{"compound": "CdNi₂Cl₆", "system": "two-dimensional crystal", "method": "hybrid DFT (HSE06)", "largest single-site spin moment (m_max) [Bohr magnetons]": 1.630}
{"compound": "La₂ScAlO₆", "space_group": "#12", "system": "(100) in-plane biaxial strain of +1.5%", "method": "DFT (r2SCAN)", "volume [Å^3/atom]": 12.3}
{"compound": "ordered In₁.₅Ga₀.₅O₃", "space_group": "#146", "system": "(0001) in-plane biaxial strain of -1.2%", "method": "HSEsol", "calculated direct gap E_g,dir [eV]": 2.751}
{"compound": "wurtzite GaAs", "system": "+1.2% uniaxial strain parallel to [112̄0]", "method": "GFN1-xTB (tight binding)", "elastic strain energy [meV/atom]": 0.821, "applied uniaxial stress (σ > 0 for tension) [GPa]": 0.929}
{"compound": "PdCuIn₄", "space_group": "#97", "method": "PET-OMat-S (machine-learned potential)", "isotropic shear modulus μ (Hill approximation) [GPa]": 13.10, "Young's modulus (Voigt–Reuss–Hill average) [GPa]": 36.87, "elastic tensor component C11 [GPa]": 88.52, "elastic tensor component C12 [GPa]": 56.03, "elastic tensor component C13 [GPa]": 54.97, "elastic tensor component C33 [GPa]": 85.10}
{"compound": "LaYPt₄Pb₄", "space_group": "#99", "method": "DFT (r2SCAN)", "remark": "doubtful", "DOS at E_F [states/eV per atom]": 0.540}
{"compound": "VMn₃O₈", "space_group": "#47", "system": "(010) in-plane biaxial strain of +0.5%", "method": "DFT (LDA)", "net magnetization [μB per atom]": 0.28}
{"compound": "Na3HF2", "space_group": "C2/m", "system": "+1.6% uniaxial strain along [100]", "method": "rev-vdW-DF2", "remark": "doubtful", "direction-averaged hole mass m_h (harmonic mean) [m₀]": 3.146}
{"compound": "ordered W₀.₅Mo₀.₅SeTe", "space_group": "#156", "method": "PBE+D3(BJ)", "direction-averaged hole mass m_h (harmonic mean) [m₀]": 1.035}
{"compound": "ordered Sc₀.₂₅Ga₀.₅Al₀.₂₅N", "space_group": "#111", "system": "at 8 GPa", "method": "mBJ", "calculated band gap [eV]": 4.00}
{"compound": "HfZr₂NbO₈", "space_group": "#115", "system": "(110) in-plane biaxial strain of -1%", "method": "DFT (PBEsol)", "out-of-plane strain normal to (110) [%]": 0.493}
{"compound": "Na₂PdC₂", "space_group": "#164", "system": "(0001) in-plane biaxial strain of -1.2%", "method": "GLLB-SC", "remark": "doubtful", "direction-averaged hole mass m_h (harmonic mean) [m₀]": 0.823}
{"compound": "HfSi₃C₂Ge₂", "space_group": "#25", "method": "DFT (PBEsol)", "crystallographic density D_x [g/cm3]": 5.676, "average nearest-neighbor distance [Å]": 2.047, "a-axis lattice constant [Å]": 3.114, "lattice parameter b [Å]": 3.467, "c-axis lattice parameter [Å]": 11.71, "mean distance between the hafnium site and the 2 closest atoms [Å]": 2.147}
{"compound": "Fe₃RhN", "space_group": "#221", "method": "DFT (r2SCAN)", "density of states within about 0.2 eV of the Fermi energy [states/eV per atom]": 0.654, "DOS spin polarization near E_F [%]": -77.99, "largest single-site spin moment (m_max) [Bohr magnetons]": 2.916}
{"compound": "CaC₂", "space_group": "#139", "method": "DFT (r2SCAN)", "remark": "doubtful: it includes the strain energy of another functional's geometry", "formation energy [eV per atom]": -0.20, "observed": "formation enthalpy -59.41 kJ/mol (298 K)"}
{"compound": "ordered Sn₀.₁₂₅Si₀.₃₇₅Ge₀.₅", "space_group": "#121", "system": "[001]–[110] shear strain: +2.4%", "method": "GFN1-xTB (tight binding)", "lowest zone-center optical phonon frequency (negative if imaginary) [cm^-1]": 59.27}
{"compound": "delta1-MoN", "method": "DFT (PBEsol)", "crystallographic density D_x [g/cm3]": 9.207, "average nearest-neighbor distance [Å]": 2.168, "a-axis lattice constant [Å]": 2.846, "c-axis lattice parameter [Å]": 2.827, "mean distance between the molybdenum site and the 6 closest atoms [Å]": 2.168, "observed": "a = 2.86, c = 2.8 Å (Bh (WC type)); MoN (hexagonal): density 9.2 g/cm³ (298 K)"}
{"compound": "ordered W₀.₂₅Mo₀.₇₅Te₂", "space_group": "#187", "method": "HSEsol", "calculated band gap [eV]": 1.11}
{"compound": "LiIn", "space_group": "#221", "method": "DFT (r2SCAN)", "remark": "doubtful", "density of states within about 0.2 eV of the Fermi energy [states/eV per atom]": 0.284, "average Fermi velocity [10⁵ m/s]": 12.86}
{"compound": "ScGe₂SbTe₅", "space_group": "#156", "method": "rev-vdW-DF2", "direction-averaged hole mass m_h (harmonic mean) [m₀]": 0.127}
{"compound": "InSe", "system": "two-dimensional crystal, -1.5% in-plane biaxial strain", "method": "DFT (PBE)", "electron band mass [m₀]": 0.19}
{"compound": "Bi₂Se₃O₁₀", "space_group": "#15", "system": "(001) in-plane biaxial strain of -3.6%", "method": "DFT (PBE)", "elastic strain energy [meV/atom]": 8.474, "⟨σ_∥⟩ (tension positive) [GPa]": -2.249}
{"compound": "ZrTaCu₂", "space_group": "#99", "system": "at 4 GPa", "method": "DFT (PBEsol)", "change in cell volume [%]": -2.300}
{"compound": "ordered Mg₀.₅Zn₀.₅O", "space_group": "#166", "system": "under biaxial strain of +2% in the (0001) plane, other dimensions fixed", "method": "PET-OMat-S (machine-learned potential)", "elastic strain energy [meV/atom]": 8.958, "⟨σ_∥⟩ (tension positive) [GPa]": 6.984}
{"compound": "ordered Si₀.₅Ge₀.₅", "space_group": "#164", "system": "-1.5% uniaxial strain parallel to [0001]", "method": "GFN1-xTB (tight binding)", "direction-averaged hole mass m_h (harmonic mean) [m₀]": 0.246, "elastic strain energy [meV/atom]": 2.125, "applied uniaxial stress (σ > 0 for tension) [GPa]": -1.944}
{"compound": "TiNbN₂", "space_group": "#187", "method": "DFT (PBEsol)", "volume [Å^3/atom]": 9.9}
{"compound": "tetragonal rutile SnO₂", "system": "+0.75% uniaxial strain parallel to [100]", "method": "DFT (PBE)", "elastic strain energy [meV/atom]": 0.162, "applied uniaxial stress (σ > 0 for tension) [GPa]": 0.590}
{"compound": "CsInSeTe", "space_group": "Fmmm", "method": "RPBE", "direction-averaged hole mass m_h (harmonic mean) [m₀]": 0.618}
{"compound": "InCu₃O₂", "space_group": "#166", "system": "(0001) in-plane biaxial strain of +3.6%", "method": "LDA (VWN)", "density of states within about 0.2 eV of the Fermi energy [states/eV per atom]": 0.049}
{"compound": "Ga2PAs", "space_group": "P3m1", "method": "MACE-MPA-0 (machine-learned potential)", "volume [Å^3/atom]": 22.3}
{"compound": "ordered Sn₀.₅Si₀.₅O₂", "space_group": "#216", "method": "DFT (PBE)", "calculated direct gap E_g,dir [eV]": 2.651}
{"compound": "Si₂CGe", "space_group": "#187", "method": "rev-vdW-DF2", "formation energy [eV per atom]": 1.23}